At the revPBE+D3 level, a 2D sheet of Cd₂MgZnCl₈ (cadmium magnesium zinc chloride) (remark: doubtful: it includes the strain energy of another functional's geometry) shows an energy of mixing from CdZnCl4 and CdMgCl4 as such sheets of 0.796 meV/atom.